Calculated properties

## Rh in place of one Ti atom 4.0 Å below the Al-terminated Al3Ti(110) surface
r2SCAN+rVV10 on rescaled rev-vdW-DF2 geometries results
remark: the same calculation in rev-vdW-DF2 missed its lab check on pure metals
substitutional energy of Rh at the Ti site (μ_Rh and μ_Ti from the pure solids): -0.48 eV

## potassium in place of an ruthenium atom in amorphous Ru$_{46}$W$_{28}$N$_{26}$, site average
PBEsol on r2SCAN geometries results
remark: not checked against measurements; a learned potential made the glass; only 2 sites gave a value
substitution energy with bulk K and bulk Ru as reference states: 3.42 eV

## substitutional Sb at a top-layer Si site of the Si/Ti-terminated Ti$_{5}$Si$_{3}$(0001) surface
rev-vdW-DF2 results
remark: this method missed its lab check on pure metals
Sb-on-Si defect formation energy E$_{f}$ (chemical potentials: gas-phase SbH$_{3}$ − 3/2 H$_{2}$ for Sb, elemental solid for Si): -2.05 eV
segregation energy relative to the equivalent site 5.1 Å below the surface (negative if this site is favored): -1.57 eV

## Co in place of one Ru atom 2.3 Å below the Ru(10-11) surface
BEEF-vdW on rescaled rev-vdW-DF2 geometries results
remark: the same calculation in rev-vdW-DF2 missed its lab check on pure metals; its moment differs between functionals, so its structure may too; a lower magnetic state may have been missed
substitution energy E$_{sub}$ (Co from FM bulk Co, Ru to bulk Ru): 0.47 eV

## ScSi(010) slab with one Zr atom substituted at the Si site 5.4 Å below its Sc-terminated surface, cell axes ordered c < a < b
BEEF-vdW on rescaled rev-vdW-DF2 geometries results
remark: the same calculation in rev-vdW-DF2 missed its lab check on pure metals; run without spin, though it may be magnetic
substitutional energy of Zr at the Si site (μ_Zr and μ_Si from the pure solids): 3.67 eV

## Pd in place of one W atom 4.4 Å below the W(110) surface
r2SCAN+rVV10 on rescaled rev-vdW-DF2 geometries results
remark: the same calculation in rev-vdW-DF2 missed its lab check on pure metals
substitutional energy of Pd at the W site (μ_Pd and μ_W from the pure solids): 1.40 eV

## Sc in place of one Cu atom 1.0 Å below the Al-terminated θ-CuAl2(001) surface, Sc relaxes off the site
r2SCAN+rVV10 on rescaled rev-vdW-DF2 geometries results
remark: the same calculation in rev-vdW-DF2 missed its lab check on pure metals; a whole plane shifted sideways, so it may depend on the slab's size
substitutional energy of Sc at the Cu site (μ_Sc and μ_Cu from the pure solids): 0.32 eV

## platinum in place of an ruthenium atom in amorphous Ru$_{46}$W$_{28}$N$_{26}$, site average
PBEsol on r2SCAN geometries results
remark: not checked against measurements; a learned potential made the glass; the glass settled further at some sites; only 2 sites gave a value
substitution energy with bulk Pt and bulk Ru as reference states: 0.07 eV

## TaSi$_{2}$(10$\bar{1}$2) slab with one Rh atom substituted at the Ta site 4.2 Å below its Si-terminated surface
r2SCAN+rVV10 on rescaled rev-vdW-DF2 geometries results
remark: the same calculation in rev-vdW-DF2 missed its lab check on pure metals
substitutional energy of Rh at the Ta site (μ_Rh and μ_Ta from the pure solids): 1.03 eV

## substitutional Sn on a top-layer Ti site of the Si/Ti-terminated C54 TiSi$_{2}$(131) surface, lattice constants ordered a < b < c
RPBE on rescaled rev-vdW-DF2 geometries results
remark: the same calculation in rev-vdW-DF2 missed its lab check on pure metals
substitutional defect formation energy with chemical potentials from solid α-Sn and solid Ti: 1.06 eV
segregation energy relative to the equivalent site 4.6 Å below the surface (negative if this site is favored): -3.01 eV

## ferromagnetic Co(0001) slab with one H-for-Co substitution 1.9 Å below the surface, vacancy formation included, H at the side of the vacancy
BEEF-vdW on rescaled rev-vdW-DF2 geometries results
remark: the same calculation in rev-vdW-DF2 missed its lab check on pure metals
substitution energy of H for Co, H from gaseous ½ H$_{2}$, Co returned to ferromagnetic solid Co: 2.01 eV
segregation energy relative to the equivalent site 4.0 Å below the surface (negative if this site is favored): 0.00 eV

## H_Rh substitutional defect 0.8 Å beneath the Si-terminated MnP-type RhSi(011) surface, b < a < c, H at a side of the vacated site, vacancy formation included
r2SCAN+rVV10 on rescaled rev-vdW-DF2 geometries results
remark: the same calculation in rev-vdW-DF2 missed its lab check on pure metals; metastable, as the impurity lies lower away from the site
substitution energy of H for Rh, H from gaseous ½ H$_{2}$, Rh returned to solid Rh: 2.32 eV
segregation energy relative to the equivalent site 3.3 Å below the surface (negative if this site is favored): -0.61 eV

## Pt in place of one Zr atom 1.1 Å below the Si-terminated ZrSi2(021) surface, axes c < a < b
r2SCAN+rVV10 on rescaled rev-vdW-DF2 geometries results
remark: the same calculation in rev-vdW-DF2 missed its lab check on pure metals
substitutional energy of Pt at the Zr site (μ_Pt and μ_Zr from the pure solids): 1.49 eV
segregation energy relative to the equivalent site 4.6 Å below the surface (negative if this site is favored): -1.40 eV

## antimony in place of an tantalum atom in amorphous Ta$_{40}$W$_{35}$Si$_{25}$, site average
DFT-r2SCAN results
remark: not checked against measurements; a learned potential made the glass; only 2 sites gave a value
substitution energy with bulk Sb and bulk Ta as reference states: 2.37 eV

## Mo$_{3}$Si(110) slab with one H atom substituted at the Mo site 0.6 Å below its Si-terminated surface, vacancy formation included, H at the side of the vacancy
rev-vdW-DF2 results
remark: this method missed its lab check on pure metals
substitution energy of H for Mo, H from gaseous ½ H$_{2}$, Mo returned to solid Mo: 1.54 eV
segregation energy relative to the equivalent site 4.1 Å below the surface (negative if this site is favored): -0.55 eV

## Sn in place of one Si atom in the top plane of the Ni/Si-terminated NiSi(010) surface, axes b < a < c
RPBE on rescaled rev-vdW-DF2 geometries results
remark: the same calculation in rev-vdW-DF2 missed its lab check on pure metals
substitutional defect formation energy with chemical potentials from solid α-Sn and solid Si: -0.43 eV
segregation energy relative to the equivalent site 5.0 Å below the surface (negative if this site is favored): -1.83 eV

## Zr in place of one N atom 2.1 Å below the TiN(100) surface, Zr relaxes off the site
BEEF-vdW on rescaled rev-vdW-DF2 geometries results
remark: the same calculation in rev-vdW-DF2 missed its lab check on pure metals; metastable, as a structure with a displaced host atom lies over 1 eV lower
energy to substitute Zr for N, with Zr from Zr(s) and N released as gaseous NH$_{3}$ minus 3/2 H$_{2}$: 11.06 eV
segregation energy relative to the equivalent site 4.3 Å below the surface (negative if this site is favored): 0.43 eV

## zinc in place of an ruthenium atom in amorphous Ru$_{72}$B$_{28}$, site average
DFT-r2SCAN results
remark: not checked against measurements; a learned potential made the glass
substitution energy with bulk Zn and bulk Ru as reference states: -0.07 eV

## H_Rh in Rh(100) (site depth 1.8 Å), vacancy formation included, H at the side of the vacancy
r2SCAN+rVV10 on rescaled rev-vdW-DF2 geometries results
remark: the same calculation in rev-vdW-DF2 missed its lab check on pure metals
substitution energy of H for Rh, H from gaseous ½ H$_{2}$, Rh returned to solid Rh: 1.04 eV
segregation energy relative to the equivalent site 3.7 Å below the surface (negative if this site is favored): -0.79 eV

## S in place of one Si atom 1.9 Å below the Co/Si-terminated CoSi2(110) surface
r2SCAN+rVV10 on rescaled rev-vdW-DF2 geometries results
remark: the same calculation in rev-vdW-DF2 missed its lab check on pure metals
S-for-Si substitutional energy with μ(S) = E(H$_{2}$S, gas) − E(H$_{2}$, gas) and μ(Si) = E(solid Si) per atom: 1.06 eV
segregation energy relative to the equivalent site 3.8 Å below the surface (negative if this site is favored): 0.14 eV

## lanthanum in place of an zirconium atom in amorphous Ni$_{50}$Zr$_{50}$, site average
PBEsol on r2SCAN geometries results
remark: not checked against measurements; a learned potential made the glass; only 2 sites gave a value
substitution energy with bulk La and bulk Zr as reference states: 0.82 eV

## H in place of one Si atom 3.1 Å below the Ni-terminated δ-Ni2Si(100) surface, axes b < a < c, H sits at the side of the vacancy, whose formation is included
BEEF-vdW on rescaled rev-vdW-DF2 geometries results
remark: the same calculation in rev-vdW-DF2 missed its lab check on pure metals; the clean slab may be magnetic
substitution energy of H for Si, H from gaseous ½ H$_{2}$, Si returned to solid Si: 2.37 eV

## niobium in place of an iridium atom in amorphous Ir$_{45}$Ta$_{55}$, site average
DFT-r2SCAN results
remark: not checked against measurements; a learned potential made the glass; only 2 sites gave a value
substitution energy with bulk Nb and bulk Ir as reference states: 1.09 eV

## substitutional Rh at a top-layer Al site of the Al/Co-terminated CoAl(110) surface
r2SCAN+rVV10 on rescaled rev-vdW-DF2 geometries results
remark: the same calculation in rev-vdW-DF2 missed its lab check on pure metals; the slab may have a lower magnetic state
substitutional energy of Rh at the Al site (μ_Rh and μ_Al from the pure solids): 1.87 eV
segregation energy relative to the equivalent site 4.1 Å below the surface (negative if this site is favored): -0.70 eV

## Al$_{3}$Ta(110) slab with one Rh atom substituted at the Ta site 4.0 Å below its Al-terminated surface
BEEF-vdW on rescaled rev-vdW-DF2 geometries results
remark: the same calculation in rev-vdW-DF2 missed its lab check on pure metals
substitutional energy of Rh at the Ta site (μ_Rh and μ_Ta from the pure solids): -0.45 eV

## Pd on Ti's site in amorphous Ru50Ti50, mean over sites
PBEsol on r2SCAN geometries results
remark: not checked against measurements; a learned potential made the glass; only 1 site gave a value
substitution energy with bulk Pd and bulk Ti as reference states: 0.49 eV

## tantalum in place of an zirconium atom in amorphous Cu$_{50}$Zr$_{50}$, site average
DFT-r2SCAN results
remark: not checked against measurements; a learned potential made the glass; only 1 site gave a value
substitution energy with bulk Ta and bulk Zr as reference states: 0.71 eV

## titanium in place of an tungsten atom in amorphous Ta$_{40}$W$_{35}$Si$_{25}$, site average
DFT-r2SCAN results
remark: not checked against measurements; a learned potential made the glass; only 2 sites gave a value
substitution energy with bulk Ti and bulk W as reference states: -0.74 eV

## IrSi(011) slab with one H atom substituted at the Ir site 3.5 Å below its Si-terminated surface, b < a < c, H at a side of the vacated site, vacancy formation included
rev-vdW-DF2 results
remark: this method missed its lab check on pure metals
substitution energy of H for Ir, H from gaseous ½ H$_{2}$, Ir returned to solid Ir: 1.52 eV

## (100) face of molybdenum with one hafnium atom incorporated substitutionally in its first atomic layer
BEEF-vdW on rescaled rev-vdW-DF2 geometries results
remark: the same calculation in rev-vdW-DF2 missed its lab check on pure metals
substitutional energy of Hf at the Mo site (μ_Hf and μ_Mo from the pure solids): -1.07 eV
segregation energy relative to the equivalent site 4.6 Å below the surface (negative if this site is favored): -1.01 eV

## Mg_Mo defect 4.6 Å beneath the Si-terminated hexagonal MoSi$_{2}$(10$\bar{1}$1) surface
RPBE on rescaled rev-vdW-DF2 geometries results
remark: the same calculation in rev-vdW-DF2 missed its lab check on pure metals
substitutional energy of Mg at the Mo site (μ_Mg and μ_Mo from the pure solids): 2.65 eV

## platinum in place of an tantalum atom in amorphous Ni$_{50}$Ta$_{50}$, site average
RPBE on r2SCAN geometries results
remark: not checked against measurements; a learned potential made the glass; only 2 sites gave a value
substitution energy with bulk Pt and bulk Ta as reference states: -1.13 eV